Calculations on a Ti interstitial defect in Al7BN8 [Cm] (an ordered alloy) with HSE06 hybrid DFT (remark: a lower state may be missing; the guest may have taken a host atom's site; this method missed its lab check on levels) yield a PL FWHM (300 K, hole capture, initial charge +1) of 0.62 eV.
Calculations on Rh replacing Ge in rutile germanium oxide [P42/mnm] with DD-RSH-CAM yield an emission bandwidth at 300 K for electron capture by a center of charge 0 of 0.67 eV.
Calculations on Cu on Ga's site in GaAl3P4 [P-43m] (an ordered alloy) with DD-RSH-CAM (remark: this method missed its lab check on levels) yield a PL FWHM (300 K, hole capture, initial charge -2) of 0.25 eV.
Calculations on Nb replacing Ga in ordered Ga0.75Al0.25P [P-43m] (an ordered alloy) with HSE06 hybrid DFT yield an emission bandwidth at 300 K for electron capture by a center of charge +1 of 0.22 eV.
Calculations on an Ag interstitial defect in normal spinel magnesium aluminum oxide with HSE06 hybrid DFT (remark: a lower state may be missing; this method missed its lab check on levels) yield an emission bandwidth at 300 K for electron capture by a center of charge +2 of 0.78 eV.
With HSE06 hybrid DFT, we obtain for Cr replacing Zr in ordered Hf0.5Zr0.5O2 [Cmmm] (remark: this method missed its lab check on levels) an emission bandwidth at 300 K for electron capture by a center of charge 0 of 0.72 eV.
With HSE06 hybrid DFT, we obtain for a Ni interstitial defect in CuAu-I Ga0.5Al0.5As (an ordered alloy) (remark: a lower state may be missing; this method missed its lab check on levels) an emission bandwidth at 300 K for electron capture by a center of charge +1 of 0.25 eV.
With DD-RSH-CAM, we obtain for Zr replacing Zn in ordered Mg0.25Zn0.75Se [P-43m] (an ordered alloy) a PL FWHM (300 K, hole capture, initial charge +1) of 0.36 eV.